First-principles data

Formula	Symmetry	System	Functional	Remark	Result
Al(CH3CH(CH2)CH3)* → Al* + CH3CH(CH2)CH3* on Al-terminated Al3Ta(110)	-	-	harmonic transition-state theory on optB88-vdW//rev-vdW-DF2	the same calculation in rev-vdW-DF2 missed its lab check on barriers	log10 k_fwd (s⁻¹) at 200 °C 6.1; log10 k_fwd (s⁻¹) at 300 °C 7.3; log10 k_fwd (s⁻¹) at 400 °C 8.1; log10(k_rev/s⁻¹) at 300 °C, per site at unit coverages 6.4
wurtzite gallium nitride	-	substitutional Zn on the Ga site (ZnGa), lowest-energy structure taken separately for each charge	HSE06	not checked against measurements	relaxation volume of the defect with charge -1, electron chemical potential at the VBM 2.0 Å3; V_rel (q = -1, E_F = CBM) -4.1 Å3; gradient of formation energy against tensile biaxial strain, (001) plane, charge -1, p-type limit (E_F at VBM) -14 meV/%; formation energy change per unit tensile strain under [100] uniaxial stress, q = -1, E_F at the valence band maximum -5 meV/%
Al3Ti	I4/mmm	antisite disorder, D022 structure, long-range order parameter 0.00, where 1 is ordered and 0 random, atoms at rest, averaged over directions	r2SCAN + Kubo-Greenwood on PBEsol geometries	not checked against measurements; a cell changed shape, which a film might not allow	residual resistivity ρ_0 115 micro-ohm cm
amorphous oxide with a metal composition of In:Ga:Zn = 5:1:6	-	In atom (neighbours O at 2.07, 2.07, 2.13, 2.20 and 2.31 Å; nearest metal Ga at 3.21 Å; 3.05 Å from the defect) at interstitial H (charge 0; as H on metal; nearest metals Zn at 1.7 Å, Zn at 1.8 Å, Ga at 2.9 Å, In at 3.0 Å and Zn at 3.1 Å)	LAK on r2SCAN geometries	a learned potential made the glass; the structure isn't a minimum in HSE06; the isotropic part lacks core polarization; this form is never the stable one in HSE06	isotropic hyperfine constant A_iso of ¹¹⁵In -51.5 MHz; principal ¹¹⁵In hyperfine coupling constant of least magnitude -49.7 MHz; principal ¹¹⁵In hyperfine coupling constant of intermediate magnitude -51.5 MHz; principal value of A(¹¹⁵In) with the largest magnitude -53.3 MHz
low-density a-InGaZnO4 model with ρ = 5.53 g·cm⁻³	-	O atom (bonded to 1 In, 1 Ga and 1 Zn; 2.91 Å from the defect) at an O vacancy (charge 0; the missing O was bonded to 2 Ga and 2 Zn; nearest metals Ga at 1.2 Å, Zn at 1.8 Å, Zn at 1.9 Å, Ga at 2.6 Å and Ga at 2.9 Å)	r2SCAN	such values missed their lab check; a learned potential made the glass	oxygen-17 quadrupolar coupling C_Q 4.31 MHz; EFG tensor asymmetry 0.43
clean TiN(100)	-	reaction Hf(NMe2)4 → C8H23HfN4* + H* (by C-H scission, on the surface's metal atoms; Hf(NMe2)4 = tetrakis(dimethylamido)hafnium) at a full inhibitor layer of pyridine (bound by pyridine → C5H4N* + ½ H2; 4.5 per nm²), less one molecule per cell,, 1.78 nm² periodic slab model	optB88-vdW//r2SCAN+rVV10	not checked against measurements	reaction energy from the separated reactants to the adsorbed products 1.28 eV
t-phase ZrO2 (P42/nmc) with 6.25% Sc (cation-site basis) and 1.56% compensating O vacancies (O-site basis)	-	epitaxially strained to the (001) plane of the polar phase at -1% biaxial strain, in its own lowest-energy orientation, single Zr30Sc2O63 SQS	r2SCAN+rVV10	-	cell volume per cation 33.22 Å3; mean in-plane stress (tensile positive) -2.3 GPa
gas-phase IrF(CO) fragmenting into Ir(CO) and atomic fluorine	-	-	r2SCAN-D4//ωB97X-D3(BJ)	not checked against measurements	D_0 4.34 eV